La$_3$GdO(111) surface (space group #221) by r2SCAN+rVV10 => specific surface energy 0.99 J/m²
Al$_3$BO$_6$(1$\bar{1}$0) surface (space group #2) by r2SCAN meta-GGA => specific surface energy 0.73 J/m²
Zn$_2$SnSb$_2$(91$\bar{1}$) surface (space group #12) by r2SCAN+rVV10 => specific surface energy 0.63 J/m²
Ca$_4$Y$_4$Mn$_2$Fe$_3$Zr$_3$O$_{24}$(001) surface (space group #9) by r2SCAN meta-GGA (remark: may be polar) => specific surface energy 1.44 J/m²